Calculated properties

Within r²SCAN+rVV10 and r²SCAN, TiP2S6 [Fdd2] is found to have a 11 component of the elastic stiffness tensor in Voigt notation of 17.7 GPa, a 12 component of the elastic stiffness tensor in Voigt notation of 9.3 GPa, a 13 component of the elastic stiffness tensor in Voigt notation of 3.2 GPa, a 22 component of the elastic stiffness tensor in Voigt notation of 23.4 GPa, a 23 component of the elastic stiffness tensor in Voigt notation of 15.6 GPa and a 33 component of the elastic stiffness tensor in Voigt notation of 57.4 GPa.
SnS2 [R-3m] was studied in r²SCAN+rVV10, where its highest lattice vibrational frequency equals 362 cm-1, its ⟨ωph⟩ equals 211 cm-1, its ΘD from the first moment of the phonon DOS equals 405 K, its largest phonon band gap equals 11 cm-1, its phonon zero-point energy EZP equals 39.3 meV/atom and its mass-specific isochoric heat capacity at 298 K equals 0.371 J/(g K).
Within r²SCAN+U, InVF4 [C2/c, #15] is found to have a percent a-axis strain at 1% volumetric strain of 0.25, a Δb/b (%) per 1% ΔV/V of 0.32 and a percent change in lattice parameter c per 1% change in volume of 0.36.
Within r²SCAN+rVV10, Ga2Se2S [Imm2, #44] (temp. 600 K) is found to have a median speed of heat-carrying phonons along the lowest-κ direction of 1.4 km s⁻¹ and a median relaxation time τ of the heat carriers in the most thermally resistive direction of 16 ps.
The Ca 2p core level of CaNi2As2 [I4/mmm, #139] (reference: calcium, in space group 225) was studied in DFT (r2SCAN), where its binding energy EB (EF = 0) equals 345.55 eV, its XPS chemical shift equals -0.65 eV, its ΔBE (initial-state contribution) equals -1.15 eV and its final-state contribution to the CLS equals 0.50 eV.
Within DFT (r2SCAN), CuCo4InSe8 [F-43m, #216] is found to have an average longitudinal optical (LO) phonon energy of 20 meV.
Within DFT (r2SCAN), LaRh(BO3)2 [R-3, #148] is found to have a frequency of the strongest IR mode of 1209 cm-1, an integrated intensity of the strongest infrared absorption band of 6625 km/mol, a total IR intensity of 9425 km/mol and a frequency of the highest polar LO mode of 1341 cm-1.
Within PBEsol+SOC, Sc3TlB [Pm-3m, #221] is found to have a superconducting gap Δ of 1.0 meV, a relative variation of the superconducting energy gap Δ of 34 %, a superconducting London penetration depth of 110 nm, a coherence length in the superconducting state of 24 nm, a phonon-enhanced Sommerfeld coefficient of 24 mJ/(K² mol of formula units) and a DOS at EF summed over both spin channels of 1.18 per eV per atom.
Within DFT (r2SCAN), KNaTiO3 [C2/c] (at 300 K) is found to have a frequency below which phonons contribute 50% of κL in 100 nm grains of 83 cm-1 and a frequency below which phonons contribute 90% of κL in 100 nm grains of 461 cm-1.
Gd4Hf3O12 [P-1] (at 300 K) was studied in DFT (r2SCAN), where its frequency below which phonons contribute 50% of κL in 100 nm grains equals 69 cm-1 and its frequency below which phonons contribute 90% of κL in 100 nm grains equals 173 cm-1.
Within r²SCAN+SOC, free holes in Li8SiO6 [P6_3cm, #185] (remark: The holes are so heavy that they may hop rather than move in bands, which the calculation assumes) is found to have a thermopower at 600 K for a doping level of 1e+18 cm⁻³ of 860 uV/K, a thermopower at 600 K for a doping level of 1e+19 cm⁻³ of 662 uV/K, a thermopower at 600 K for a doping level of 1e+20 cm⁻³ of 464 uV/K and a thermopower at 600 K for a doping level of 1e+21 cm⁻³ of 266 uV/K.
ZnRh2Se4 [Fd-3m, #227] was studied in DFT (r2SCAN), where its calculated VBM–CBM gap equals 0.66 eV.
Within r²SCAN+SOC, electron carriers in Bi2GeS4 [R-3m, #166] (remark: The undoped crystal's own electrons and holes change the coefficient by 10 μV/K or more up to 10¹⁸ per cm³ at 600 K and up to 10¹⁹ at 900 K, and the second set's often at heavier doping and lower temperature too. Those values hang on the gap, and on giving electrons and holes the same relaxation time. r2SCAN usually makes a gap too narrow. HSE06 gives these bands a gap of 0.73 eV) is found to have a largest ratio of power factor to scattering time at 300 K of 2.8 ×10¹⁰ W/(m K² s), a largest ratio of power factor to scattering time at 600 K of 6.4 ×10¹⁰ W/(m K² s) and a largest ratio of power factor to scattering time at 900 K of 20 ×10¹⁰ W/(m K² s).
Within r²SCAN+rVV10 and r²SCAN, In3PS3 [Pmn2_1, #31] is found to have a 11 component of the elastic stiffness tensor in Voigt notation of 83.6 GPa, a 12 component of the elastic stiffness tensor in Voigt notation of 8.5 GPa, a 13 component of the elastic stiffness tensor in Voigt notation of 23.2 GPa, a 22 component of the elastic stiffness tensor in Voigt notation of 63.7 GPa, a 23 component of the elastic stiffness tensor in Voigt notation of 23.7 GPa and a 33 component of the elastic stiffness tensor in Voigt notation of 40.9 GPa.
Within HSE06+SOC, electron carriers in BiInO3 [R3c, #161] is found to have a thermopower at 600 K for a doping level of 1e+18 cm⁻³ of -717 uV/K, a thermopower at 600 K for a doping level of 1e+19 cm⁻³ of -519 uV/K, a thermopower at 600 K for a doping level of 1e+20 cm⁻³ of -322 uV/K and a thermopower at 600 K for a doping level of 1e+21 cm⁻³ of -139 uV/K.
Electrons in Ba3ZnNb2O9 [P-3m1] was studied in HSE06+SOC, where its largest ratio of power factor to scattering time at 300 K equals 21 ×10¹⁰ W/(m K² s), its largest ratio of power factor to scattering time at 600 K equals 48 ×10¹⁰ W/(m K² s) and its largest ratio of power factor to scattering time at 900 K equals 68 ×10¹⁰ W/(m K² s).